Calculated properties

Crystal  Space group  System  Method  Remark  Result
Zr3Co  Pnma  N interstitial defect  DFT (r2SCAN)  in a cell of 16 atoms  N–host binding energy for a single guest atom 4.13 eV; lattice volume expansion due to a single nitrogen interstitial 2.0 Å3
La2YSi2  P4/mbm  interstitial N  DFT (r2SCAN)  -  N–host binding energy for a single guest atom 3.43 eV; lattice volume expansion due to a single nitrogen interstitial 2.9 Å3
Hf2ZrNi2  C2/m  N interstitial defect  DFT (r2SCAN)  -  N–host binding energy for a single guest atom 4.31 eV; lattice volume expansion due to a single nitrogen interstitial 0.2 Å3; Δμ_tot of the cell upon incorporation of a single N atom 0.00 μB
Zr25Pd3Ge12  I4/mcm  interstitial N  DFT (r2SCAN)  -  N–host binding energy for a single guest atom 2.05 eV; lattice volume expansion due to a single nitrogen interstitial 13.1 Å3; Δμ_tot of the cell upon incorporation of a single N atom -1.69 μB
Y3Ni2Si3  Cmcm  N interstitial defect  DFT (r2SCAN)  in a cell of 32 atoms  N–host binding energy for a single guest atom 1.42 eV; lattice volume expansion due to a single nitrogen interstitial 6.6 Å3
Ti5Si3  P63/mcm  interstitial N  DFT (r2SCAN)  -  N–host binding energy for a single guest atom 3.94 eV; lattice volume expansion due to a single nitrogen interstitial -2.5 Å3; Δμ_tot of the cell upon incorporation of a single N atom 0.00 μB